Computed values

| crystal | symmetry | case | method | remark | d_min(Zn-Te) at the Te core [Å] | length of the most extended zinc–tellurium bond at the tellurium core [Å] | Te–Te bond distance in the Te core [Å] |
|---|---|---|---|---|---|---|---|
| ZnTe | F-43m | perfect 60° dislocation, Burgers vector 1/2⟨110⟩, line along ⟨110⟩, glide plane (111), core structure: glide set, with a 5/7 ring and a single period, dipole array with cores 21 Å apart | r2SCAN meta-GGA | not checked against measurements; the cell has little or no gap, so it may not be converged | 2.57 | 2.84 | 2.83 |